rMS-RPBEl gives a (100) film of SrRhZn (about 9 Å thick (on the ordered crystal's own axes), with Ru for the outermost Rh) a work function φ of 1.86 eV.
DFT-PBEsol predicts that the (11-20) surface of V3CoNi2Si3 [P3m1] (5.6 Å film) has a work function φ of 4.55 eV.
DFT-r2SCAN predicts that a (001) slab of Pd3AuSn (roughly 9 angstroms thick, using the ordered phase's crystallographic axes) has a work function φ of 4.93 eV.
r2SCAN+SOC predicts that the (110) surface of ScHfIr2 [P4/mmm] (6.6 Å film) has a work function φ of 4.36 eV.
optB88-vdW gives a La4YIn5(110) slab [P4/mmm] (thickness t = 8.1 Å) (remark: doubtful: the cell's symmetry or starting geometry may have kept it from a lower structure) a work function φ of 3.56 eV.
DFT-r2SCAN predicts that a RhPt2B(100) slab [Pmmn] (thickness t = 4.2 Å) has a work function φ of 5.12 eV.
DFT-PBEsol predicts that a ScFeCo2Sb2(010) slab [Pmn2_1] (thickness t = 8.2 Å) has a work function φ of 3.89 eV.
DFT-HSE06 gives a L12 NbRu3(311) slab (thickness t = 5.8 Å) a work function φ of 4.28 eV.